ωB97X-D3(BJ) run on gaseous TiCl4(OH2)⁻, doublet, anion of: aquatetrachlorotitanium finished: largest chlorine–titanium–oxygen bond angle = 174 °
ωB97X-D3(BJ) run on gaseous TiCl3(OSiH3)⁺, doublet, cation of: trichloro(siloxo)titanium (remark: the ion is at best metastable) finished: largest chlorine–titanium–oxygen bond angle = 115 °